Simulation summary

| Compound | Space group | Case | Theory | Remark | Result |
|---|---|---|---|---|---|
| LaBa6O7(001) surface | #139 | slab: large | DFT-r2SCAN | - | adsorption energy of H by r2SCAN -0.41 eV; adsorption energy of CH3 by r2SCAN 0.25 eV; adsorption energy of H less that of CH3 by r2SCAN -0.66 eV |
| Bi2PtPdSb2(100) surface | #4 | slab: large | DFT-r2SCAN | - | adsorption energy of H by r2SCAN 0.03 eV; adsorption energy of OOH by r2SCAN 3.89 eV; adsorption energy of H less that of OOH by r2SCAN -3.86 eV |
| Pt3Ni(001) surface | #2 | slab: large | DFT-r2SCAN | - | adsorption energy of H by r2SCAN -0.36 eV; adsorption energy of S by r2SCAN -1.10 eV; adsorption energy of H less that of S by r2SCAN 0.74 eV |
| Ni12Zn9Sn2Ge | P-3m1 | - | DFT-r2SCAN | - | adsorption energy of H by r2SCAN -0.68 eV; adsorption energy of O by r2SCAN 0.06 eV; adsorption energy of H less that of O by r2SCAN -0.73 eV |
| ZrTe(21-31) surface | #187 | slab: large | DFT-r2SCAN | - | adsorption energy of H by r2SCAN -0.95 eV; adsorption energy of N by r2SCAN -2.40 eV; adsorption energy of H less that of N by r2SCAN 1.45 eV |
| MgMoB4 | Pbam | - | DFT-r2SCAN | −1.26 eV on another face | adsorption energy of H by r2SCAN -0.93 eV |
| GaHf2Ge(001) surface | #51 | slab: large | DFT-r2SCAN | - | adsorption energy of H by r2SCAN 0.24 eV |
| NiAs-type CuSn | P63/mmc | (11-20) surface, slab: large | DFT-r2SCAN | - | adsorption energy of H by r2SCAN -0.02 eV |
| Hf3Os2Au2 | P4/mmm | (001) surface | DFT-r2SCAN | - | adsorption energy of H by r2SCAN -0.06 eV |
| TaCu6O8(100) surface | #97 | - | DFT-r2SCAN | - | adsorption energy of H by r2SCAN -0.92 eV |
| CaNi2Si2 | I4/mmm | (103) surface, slab: large | DFT-r2SCAN | - | adsorption energy of H by r2SCAN -0.42 eV; adsorption energy of N by r2SCAN -0.56 eV; adsorption energy of H less that of N by r2SCAN 0.14 eV |
| Pd3AgS4(001) surface | #10 | slab: large | DFT-r2SCAN | - | adsorption energy of H by r2SCAN -0.04 eV; adsorption energy of S by r2SCAN -0.04 eV; adsorption energy of H less that of S by r2SCAN 0.00 eV |